Calculated properties

[MACE-MPA-0 (machine-learned potential)] InScTe3 in Cc (remark: doubtful: it relaxed to a cell whose proportions differ from the given one's by over 8%): lowest optical-branch frequency at the BZ center (negative for an imaginary mode) = 32.16 cm^-1
[PBE] GaAl2H9 in P-3m1 (remark: doubtful): density of states within about 0.4 eV of the Fermi energy = 0.042 states/eV per atom
[PW91] B2 ScAg (remark: without LO-TO splitting): maximum zone-center phonon frequency (no LO-TO splitting) = 166 cm^-1
[r2SCAN] Ta2W2CN in P2/m, +0.75% uniaxial strain along [100]: volume = 13.0 Å³/atom
[PET-OMAD-S (machine-learned potential)] NiTa2 in Fm-3m, +0.8% uniaxial strain along [001]: E(ε) − E(0) = 0.172 meV atom⁻¹, stress along the uniaxial loading direction (positive for tension) = 0.430 GPa
[LDA] LuScAuGa in F-43m: density of states within about 0.2 eV of the Fermi energy = 0.704 states/eV per atom, mean carrier speed at the Fermi energy = 3.743 10⁵ m/s
[PBE] CaCuOS in Pmmm, at 10 GPa: volume = 14.9 Å³/atom
[WC] L12 Au3Cu (remark: doubtful): density of states within about 0.2 eV of the Fermi energy = 0.248 states/eV per atom
[PBE+U] TlCrMo2O8 in P-3m1: heat of formation = -2.04 eV per atom
[HSE06@PBE] Ga2Al5As7 in C2, C2 order with 48% unlike pairs: computed min. direct gap = 2.249 eV
[PBE] Bi2O3 in Pn-3m (remark: doubtful): density of states within about 0.2 eV of the Fermi energy = 0.372 states/eV per atom
[r2SCAN] HfZr2TiN4 in C2: density of states within about 0.4 eV of the Fermi energy = 0.305 states/eV per atom
[optB88-vdW] InLiH2F2 in R3m: average electron effective mass = 0.53 m0
[AM05] ZrSiO4 in P2: computed Eg = 4.49 eV [experiment: ZrSiO4 (phase not stated): band gap = 6.5 eV (approximate)]
[PBEsol] NbVO5 in Cm, -2.4% biaxial strain in the (001) plane: longest Nb bond length in the first coordination shell = 2.331 Å, strain perpendicular to the (001) plane = 2.886 %
[r2SCAN] TiVO4 in Pnc2, -2% uniaxial strain along [001] (remark: doubtful: the run may have ended in a false, metastable or unconverged electronic or spin state): volume = 9.9 Å³/atom
[GFN1-xTB (tight binding)] InGa5N6 in Cm, -1% biaxial strain in the (001) plane: E(ε) − E(0) = 1.378 meV atom⁻¹, direction-averaged in-plane stress σip (positive for tension) = -1.643 GPa
[PBE] Ta3Mo2 in Fmmm, on the lattice of W3Mo2: density of states within about 0.2 eV of the Fermi energy = 0.737 states/eV per atom
[PET-OMAD-S (machine-learned potential)] MoRe in Cmm2: heat of formation = 0.12 eV per atom
[PBEsol] ZrWMo2N4 in P2/m, +2% biaxial strain in the (010) plane, other dimensions held: average nearest-neighbor distance ⟨dNN⟩ = 2.198 Å, d_min(N–first shell) = 2.163 Å, longest N bond length in the first coordination shell = 2.295 Å
[PBE] TiZr2N3 in P-3m1: heat of formation = -1.72 eV per atom
[PBEsol] SnGeSb4Te8 in Cm, +2% uniaxial strain along [001] (remark: doubtful: the gap is so narrow that the bands may be crossed or inverted): computed Eg = 0.13 eV
[r2SCAN] InSn3 in Fm-3m, -0.8% uniaxial strain along [111]: density of states within about 0.2 eV of the Fermi energy = 0.570 states/eV per atom, E(ε) − E(0) = 0.303 meV atom⁻¹, stress along the uniaxial loading direction (positive for tension) = -0.011 GPa
[PBEsol] La2MoN2O2 in P-6m2, at 20 GPa: a = 3.366 Å, lattice constant c = 9.557 Å, calculated density = 7.680 g/cc, average nearest-neighbor distance ⟨dNN⟩ = 2.139 Å, d_min(La–first shell) = 2.291 Å, longest La bond length in the first coordination shell = 2.493 Å